Simulation summary

a free-standing (001) film of 6 cation layers cut from polar orthorhombic (Pca21) Hf0.5Zr0.5O2 (polar axis c, Hf and Zr in alternate planes, 1×2 cell, with 2 × (OH⁻ added on the positive face and H⁺ added on the negative face), doped with 1 Y for Hf and 1 interstitial H per 53 Å² cell, dopants in the outermost cation layer at the polarization's negative face) was studied in PBEsol on r²SCAN+rVV10 geometries (remark: the same calculation in r2SCAN+rVV10 missed its lab check), where its segregation energy relative to the middle of the film (negative = favorable) equals -1.453 eV per Y.